DFT results

compound  space group  system  functional  remark  result
zinc-blende GaP  F-43m  O on P's site next to Te on P's site  HSE  the host may rearrange around O_P–Te_P(0)  binding energy (positive if they attract) (Fermi level at mid-gap) 0.41 eV; binding energy (positive if they attract) (Fermi level at the conduction band's bottom) 1.03 eV; binding energy (positive if they attract) (between neutral defects) 1.79 eV
rhombohedral YbCsS2  R-3m, no. 166  (10-11) slab, top layer half a plane of Cs, then S  r2SCAN+rVV10  -  work function 3.8 eV
Sb2O5  C2/c  (20-1) surface, ending in O (out of 3 O) over half a plane of Sb, O, 2 O (out of 3 O) and O, from the bulk band edges  HSE  The electron affinity lies outside the usual range, so it may be wrong  electron affinity 9.2 eV
ZnSnSb2  I-42d  Sn on Zn's site  r2SCAN+rVV10 with HSE06 band edges  further charges may be stable  unpaired electrons (charge +2) 0.00; unpaired electrons (charge +1) 1
triclinic VYS4  P-1, no. 2  -  r2SCAN+rVV10  -  exfoliation energy 15.3 meV/Å²; exfoliation energy 55 meV/atom; layer ionisation energy 6.94 eV; layer electron affinity 5.32 eV
tetragonal Ca5Si3  I4/mcm, no. 140  (112) slab, top layer Ca, then 2 Ca  r²SCAN  -  work function 2.6 eV
C  Fd-3m  Al on C's site next to Be on C's site  HSE  shallow levels aren't counted  highest stable charge 1 e; lowest stable charge -1 e
rhombohedral AlCu2IrSc4  R-3m, no. 166  (10-11) slab, top layer half a plane of Al, then Sc  r²SCAN  -  surface energy 1.6 J/m²
YPSe3S  P-1  (001) surface, ending in Se over SeS  r2SCAN+rVV10  -  cleavage energy 16.5 meV/Å²; tensile surface stress averaged over directions 0.1 N/m
tetragonal Y2Mo3O12 (yttrium molybdate)  P-421m, no. 113  Cl_O center, Wyckoff site 8f, x = 0.04, y = 0.81, z = 0.1  r2SCAN with HSE06 band edges  -  zero phonon line (hole capture at charge 0) 4.00 eV; relaxation energy (hole capture at charge 0) 1.16 eV; mean phonon energy (hole capture at charge 0) 77 meV; classical barrier to nonradiative capture (hole capture at charge 0) 1.76 eV; emission peak if radiative (hole capture at charge 0) 2.85 eV; emission width at 300 K (hole capture at charge 0) 0.74 eV
monoclinic SnCdSbP  Cc, no. 9  (110) slab, top layer half a plane of Sb, then Cd, from the bulk band edges  r2SCAN+rVV10  -  ionization potential 4.7 eV
Ba4In2Te2Se5  P4/mbm  Se on Te's site, in the growth that favours it most  r2SCAN+rVV10 with HSE06 band edges  further charges may be stable  formation energy with Fermi level at valence band top (charge +1) -0.14 eV; formation energy with Fermi level at valence band top (charge 0) 0.01 eV
NbNi4P16  C2/c  neutral P vacancy, site 8f at 0.21 0.44 0.05, P-rich  r²SCAN  -  unrelaxed formation energy 1.45 eV; change of net moment 0.0 μB
orthorhombic Ra2B5O9I  Pnn2, no. 34  -  r²SCAN  -  energy above hull 8 meV/atom; cohesive energy 6.29 eV/atom; density 5.35 g/cm³; formation energy with spin-orbit coupling -2.714 eV/atom
orthorhombic AgYBaTe3  Cmcm, no. 63  Co_Y center, growth conditions giving the lowest defect formation energy  r2SCAN+rVV10 with HSE06 band edges  further charges may be stable  formation energy with Fermi level at valence band top (charge -1) 2.00 eV; formation energy with Fermi level at valence band top (charge -2) 3.00 eV
cubic MnMg6S8  Fm-3m, no. 225  (100) slab, top layer Mg2MnS4, then S, from the bulk band edges  r²SCAN  -  ionization potential 5.9 eV